Within HSE06, Bi4VTe7 in P-3m1, No. 164 is found to have a calculated band-gap energy of 1.00 eV.